Calculated properties

rhombohedral NaIBr2 (space group R-3m, No. 166) was studied in r²SCAN, where its V/N equals 37 Å^3/atom. orthorhombic TiNb2Ga3 (space group Cmmm, No. 65) (cell parameters taken from TiV2Ga3) was studied in r²SCAN, where its incompressibility equals 236 GPa. Within MACE-MPA-0 (machine-learned potential), monoclinic Ti2NbVO8 (space group P2/m, No. 10) (+1.5% (001) biaxial strain) is found to have a V/N of 11 Å^3/atom. Within r2SCAN+rVV10, monoclinic ordered GeSe0.75Te0.25 (space group Pm, No. 6) is found to have a V/N of 25 Å^3/atom. Within PET-OMat-S (machine-learned potential), orthorhombic LiTiPO (space group Pmma, No. 51) is found to have a Debye temperature derived from elastic moduli of 425.3 K. Within mBEEF, tetragonal Y4PtNi3 (space group I4/mmm, No. 139) is found to have an electronic density of states near the Fermi level (within about 0.4 eV) of 0.638 states/eV per atom. Within MACE-MPA-0 (machine-learned potential), MoFe3 (space group Cmcm) is found to have a formation energy per atom of 0.1 eV atom⁻¹. rhombohedral ScTi2VO6 (space group R3, No. 146) (ordered, space group R3, 88% unlike pairs) was studied in PET-OMat-S (machine-learned potential), where its V/N equals 11 Å^3/atom.